First-principles data

We ran r2SCAN meta-GGA on FeTe2 in Pa-3 and found that its K0 is 36 GPa.
When Sc3Ti4N8 in R-3m is calculated with r2SCAN meta-GGA, the K0 is 233 GPa.